Calculated properties

[PBE] Li3Cl2Br (P3m1), Se substituting for Br (site 1 of 2), 12.5% Se (remark: doubtful): total magnetic moment per cell = 1 μ_B
[LDA] BN, Sn substituting for B in a sheet, under +1.6% of biaxial strain in its plane, 1 in 16: total magnetic moment per cell = 1 μ_B, largest local spin magnetic moment μ_spin = 0.527 μ_B
[PBE] GeN2OSi (Cm), In_{Si}, 1 of 6 replaced: total magnetic moment per cell = 1 μ_B, largest local spin magnetic moment μ_spin = 0.163 μ_B
[SCAN] AlGa2N4Sc (R3m), V_{Ga}⁰ (site 2 of 2), (0001)-oriented, in-plane biaxial strain of +0.8%, supercell size 32 atoms (remark: doubtful): total magnetic moment per cell = 3 μ_B
[PBEsol] huebnerite manganese tungstate, Mo_{W}, 1 of 4 replaced: total magnetic moment per cell = 20 μ_B, largest local spin magnetic moment μ_spin = 4.273 μ_B
[PBE] lanthanum aluminate (I4/mcm), V_{Al}⁰, periodic cell with 40 atoms: total magnetic moment per cell = 2.995 μ_B, largest local spin magnetic moment μ_spin = 0.198 μ_B
[rSCAN] scandium oxysulfide (P63/mmc), V_{Sc}⁰, periodic cell with 30 atoms (remark: doubtful): total magnetic moment per cell = 0.941 μ_B
[PBE+D3(BJ)] ScCl3 (R-3), neutral Sc vacancy, under +1.5% of biaxial strain in the (0001) plane, 32-atom cell: total magnetic moment per cell = 3 μ_B, largest local spin magnetic moment μ_spin = 0.388 μ_B
[MS2] GaAl2Sb2As (P3m1), neutral Ga interstitial, 24-atom cell (remark: doubtful): total magnetic moment per cell = 0.333 μ_B, largest local spin magnetic moment μ_spin = 0.029 μ_B
[PBE] vacancy-ordered double perovskite rubidium hexachlorostannate (Fm-3m), Bi_{Sn}, 1 of 4 replaced: total magnetic moment per cell = 0.960 μ_B, largest local spin magnetic moment μ_spin = 0.130 μ_B
[r2SCAN+D3(BJ)] Ga3AlN4 (Cm), neutral Ga vacancy (site 2 of 3), 32-atom cell: total magnetic moment per cell = 3 μ_B, largest local spin magnetic moment μ_spin = 0.559 μ_B
[HSE06] HfZr2TiO8 (P2), As substituting for O (site 4 of 4), 12.5% As (remark: doubtful): total magnetic moment per cell = 0.333 μ_B, largest local spin magnetic moment μ_spin = 0.103 μ_B